Calculated properties

r2SCAN gives Tm₃N₂S (P3̄m1, trigonal) a bulk modulus B0 of 152 GPa.
r2SCAN+rVV10 predicts that AlB2-type hafnium diboride (P6/mmm, hexagonal) has a bulk modulus B0 of 260 GPa. Experiment gives it a bulk modulus of 222 GPa.
r2SCAN gives Ag2CuAsS4 (Pmn21) a bulk modulus B0 of 62 GPa.
r2SCAN predicts that RaCu₂O₂ (I4₁/amd, tetragonal) has a bulk modulus B0 of 73 GPa.
r2SCAN predicts that Ca₃CdS₄ (P4̄3m, cubic) has a bulk modulus B0 of 45 GPa.
r2SCAN+rVV10 predicts that Zr₅Ge₂Sb₂ (Cmcm, orthorhombic) has a bulk modulus B0 of 127 GPa.
r2SCAN gives Hf₂CuSi₂ (C2/m, monoclinic) a bulk modulus B0 of 163 GPa.
PBEsol gives CaPbTi₂O₆ (Amm2, orthorhombic) a bulk modulus B0 of 84 GPa.
r2SCAN predicts that Sr₃Cr₂O₈ (R3̄m, rhombohedral) has a bulk modulus B0 of 90 GPa.
r2SCAN+rVV10 gives BiGa₂Te₄ (P4/nnc, tetragonal) a bulk modulus B0 of 22 GPa.
r2SCAN+rVV10 predicts that InAsS4 (P2/m) has a bulk modulus B0 of 38 GPa.
r2SCAN gives NiPdSi₂ (P2₁/m, monoclinic) a bulk modulus B0 of 173 GPa.
r2SCAN predicts that NaNdBr₄ (P1̄, triclinic) has a bulk modulus B0 of 18 GPa.
r2SCAN+U+rVV10 gives VOCl (Pmmn) a bulk modulus B0 of 45 GPa.
r2SCAN gives Ag₅Au₅Zn₂ (C2/m, monoclinic) a bulk modulus B0 of 121 GPa.
r2SCAN predicts that GaAlAsP (R3m, rhombohedral) has a bulk modulus B0 of 82 GPa.
r2SCAN+U gives HfSnO₄ (Cmmm, orthorhombic) a bulk modulus B0 of 216 GPa.
r2SCAN+rVV10 predicts that HfBi₄ (P4/mcc, tetragonal) has a bulk modulus B0 of 33 GPa.
r2SCAN gives SrLaZnRuO6 (P21) a bulk modulus B0 of 156 GPa.
r2SCAN predicts that Cd2Ru2O7 (Fd-3m) has a bulk modulus B0 of 181 GPa.
r2SCAN gives Y₃Ni₂Cu₉ (Immm, orthorhombic) a bulk modulus B0 of 114 GPa.
r2SCAN gives MgCd₃Te₄ (I4̄2m, tetragonal) a bulk modulus B0 of 40 GPa.
r2SCAN+rVV10 gives beta-trisilicon tetranitride a bulk modulus B0 of 257 GPa. As measured, Si3N4 (P63/m) has a bulk modulus of 234 GPa (β, ceramic, hot-pressed, textured).
r2SCAN+rVV10 gives Sc2BC2 (I4/mmm) a bulk modulus B0 of 150 GPa.
r2SCAN+rVV10 gives silver(I) molybdate (Ag₂MoO₄) (Fd3̄m, cubic) a bulk modulus B0 of 92 GPa.
r2SCAN+rVV10 predicts that Tl₃IrCl₆ (P2₁/c, monoclinic) has a bulk modulus B0 of 23 GPa.
r2SCAN gives Ra4OF6 (P42/nmc) a bulk modulus B0 of 51 GPa.
r2SCAN gives tetrasulphur dinitride (S₄N₂) (P4₂nm, tetragonal) a bulk modulus B0 of 8 GPa.
r2SCAN predicts that La₂Mn₂O₃Se₂ (I4/mmm, tetragonal) has a bulk modulus B0 of 83 GPa.
r2SCAN gives La2Ag5Cd5 (Pmmm) a bulk modulus B0 of 74 GPa.
r2SCAN+U+rVV10 gives Li2Mn2Si2O7 (Ama2) a bulk modulus B0 of 107 GPa.
r2SCAN predicts that Mn₂CoB₂ (P4/mbm, tetragonal) has a bulk modulus B0 of 221 GPa.